formula; space group; system; theory; remark; defect formation energy of dissolved In, Pd-rich chemical potentials, bulk In reference [eV]; defect formation energy of dissolved In, Si-rich chemical potentials, bulk In reference [eV]
hexagonal Pd2Si (palladium silicide); P-62m, #189; In_Pd center, most stable of the symmetry-inequivalent sites, chemical-potential limits from the pure elements or the onset of spontaneous vacancies, other compounds neglected; optB86b-vdW on r2SCAN geometries; not checked against measurements; 1.26; 0.25